Simulation summary

crystal  space group  functional  result  experiment
Ho2Ni3B6  Cmmm  r2SCAN meta-GGA  Ho 5d projected DOS at the Fermi level (states/eV per Ho atom) 0.42; Ni 3d projected DOS at the Fermi level (states/eV per Ni atom) 0.49; B 2p projected DOS at the Fermi level (states/eV per B atom) 0.17  -
La2SiO5  C2/c  r2SCAN shifted to the HSE06 gap  RI (long-wavelength limit) 1.80; ion-clamped dielectric constant 3.22; refractive index at 589 nm 1.82; long-wavelength refractive-index anisotropy 0.036; 589 nm birefringence 0.038; νd 47  La2SiO5 (P21/c): refractive index 1.855 (at 589 nm, middle principal value)